We ran r2SCAN meta-GGA on Cu2RuO4 (P2/m) and found that its magnetization M is 0.00 Bohr magnetons per atom.